DFT results

Compound & Symmetry & System & Theory & Remark & Electron affinity [eV] \\
\hline
UPO4Cl & No. 63 & (001) face, thickness t = 3.5 Å & MS-PBEl & - & 4.63 \\
barium magnesium tetrafluoride & No. 63 & (010) face, thickness t = 7.2 Å & PBEsol & - & 1.59 \\
NaH & Fm-3m & (001) surface, 9.6 Å film & PBEsol & - & 0.96 \\
CsKNa2Te2 & P-3m1 & (10-10) surface, 13.9 Å film & mBEEF & - & 2.71 \\
SnCr4S8 & No. 216 & (001) face, thickness t = 5.0 Å & r²SCAN & - & 5.09 \\
Zr2N2O & No. 139 & (101) face, thickness t = 3.8 Å & HISS & - & 1.63 \\
SnGeSe4 & P-42c & (101) surface, 15.1 Å film & HSE06 & - & 4.57 \\
α-dimagnesium tricarbide & - & (100) face, thickness t = 15.8 Å & PBEsol & - & 3.47 \\
InCa3N3 & No. 176 & (0001) face, thickness t = 5.0 Å & LDA & - & 3.35 \\
ZnCa4O5 & No. 79 & (110) face, thickness t = 10.4 Å & LDA & - & 1.62 \\
K5RbP2 & No. 156 & (11-20) face, thickness t = 5.7 Å & HISS & - & 1.56 \\
HfZrS2Se2 & C2/m & sheet, 1 layer & HSE06+D3(BJ) & - & 4.97 \\
Na2ZnPH & P21/m & (100) surface, 6.0 Å film & r²SCAN+rVV10 & - & 1.10 \\
TlKO & No. 12 & (010) face, thickness t = 3.6 Å & r²SCAN & - & 2.24 \\
NaBi2NbO6 & P21/c & (010) surface, 12.1 Å film & r²SCAN & - & 2.94 \\
Ga2NP & No. 26 & (110) face, thickness t = 9.1 Å & r²SCAN+D3(BJ)-ATM & - & 3.79 \\
Ge2Si & No. 141 & (101) face, H-terminated 3.9 Å slab & r²SCAN & - & 2.81 \\
lead(IV) oxide & No. 62 & (100) face, thickness t = 16.3 Å & HSE06 & doubtful: this k-mesh is coarse for a metal & 7.25 \\
BaAs2Te2Se6 & No. 2 & (110) face, thickness t = 4.3 Å & vdW-DF-cx & - & 3.40 \\
Al2SiS & No. 122 & (110) face, thickness t = 11.7 Å & r²SCAN & - & 4.36 \\
ZnHgTe2 & No. 33 & (100) face, thickness t = 11.5 Å & rMS-RPBEl & - & 3.96 \\
SnAu2BaS4 & No. 23 & (010) face, thickness t = 7.7 Å & MS0 & - & 3.97 \\
Ge2Sb4STe7 & No. 6 & sheet, 1-layer slab & rVV10 & doubtful & 5.27 \\
MoWSSe3 & - & neutral Se-site vacancy (site 2 of 3) in a sheet, 36-atom simulation cell & optB88-vdW & doubtful & 4.67 \\